Task: estimate the RPBE//r²SCAN+rVV10 result for the reaction Si-H* + GaMe3 → Si-GaMe2* + CH4 (ligand exchange on a hydrogen-ended surface) on Si(100)-2×1 with both atoms of every dimer capped by a single H (1.18 nm² slab cell) (remark: not checked against measurements).
Answer: reactant adsorption energy (negative if bound) 0.28 eV, reaction energy from separated reactants to separated products -0.63 eV, product-complex energy relative to the separated reactants (products adsorbed, not yet desorbed) -0.40 eV and desorption energy of the gaseous product -0.23 eV